Simulation summary

| compound | symmetry | case | theory | remark | result |
|---|---|---|---|---|---|
| Ga3AlP4 | P-43m | interstitial N, an ordered alloy | r2SCAN with HSE06 band edges | a lower state may be missing; such peaks were too low in GaN | emission peak if radiative (hole capture at charge -1) 0.83 eV |
| luzonite Ga3AlAs4 | - | bismuth-on-aluminum substitution, alloy with ordered site occupancies | r2SCAN with HSE06 band edges | such peaks were too low in GaN | emission peak if radiative (hole capture at charge 0) 0.81 eV |
| ordered inverse spinel O4SnZn2 | P4122, No. 91 | La_Sn | r2SCAN with HSE06 band edges + a polaron self-interaction correction | such peaks were too low in GaN; this method missed its lab check on levels | emission peak if radiative (electron capture at charge 0) 1.53 eV |
| alpha-As2Se3 | - | Au_i | r2SCAN+rVV10 with HSE06 band edges | a lower state may be missing; such peaks were too low in GaN | emission peak if radiative (hole capture at charge -1) 0.68 eV |